Simulation summary

Within r²SCAN+rVV10, the etch step *AsH + HCl(g) → Cl (on 1 In) + *AsH-H (HCl splitting its H-Cl bond; once the site has reacted with 1 HCl) on pristine In0.5Ga0.5As(110) (in-plane cell area of 1.46 nm²) (remark: the alloy is an ordered stand-in) is found to have a As-H distance at the transition state (a bond that the reaction forms) of 1.77 Å, a chlorine–hydrogen separation in the transition state for the bond that breaks of 1.65 angstrom and a lower bound on the magnitude of the TS imaginary frequency of 528 cm-1. The reaction HF(g) → HF(surface, split or whole) on (1-102) surface of α-Al2O3 with 8.2 HF per nm² adsorbed on the clean surface (cell area 1.22 nm²) was studied in rev-vdW-DF2//r²SCAN+rVV10 (remark: not checked against measurements), where its mean reaction energy between zero coverage and this coverage equals -2.01 eV and its mean energy of reaction for raising the coverage from 6.6 per nm² to this value equals -1.93 eV. The reaction O-H* + O-InMe(dmp)* → (O)2In(dmp)* + CH4 (later ligand exchange; following O-H* + InMe2(dmp) → O-InMe(dmp)* + CH4; the grafted In is bonded to one O and one OH of the surface; dmp = 3-dimethylaminopropyl) on hydroxylated bixbyite In2O3(111), with 3.4 bridging OH per nm² (1.78 nm² cell) was studied in HSE06-D3(BJ)//r²SCAN+rVV10 (remark: not checked against measurements), where its reaction energy to the separated products at the best site found equals 0.67 eV. A substitutional lithium impurity at the magnesium site (Li_{Mg}) in MgO (charge 0, spin 1/2, about C4v symmetry, nucleus: Li with 6 O at 1.97 to 2.30 Å, part of the defect, 2.3 Å from the atom with the most spin) was studied in HSE (remark: HSE06, which gave the structure, may spread the hole too far), where its smallest-magnitude principal value of the ⁷Li hyperfine tensor equals -2.16 MHz, its intermediate-magnitude principal value of the ⁷Li hyperfine tensor equals -7.74 MHz and its largest-magnitude principal value of the ⁷Li hyperfine tensor equals -7.74 MHz.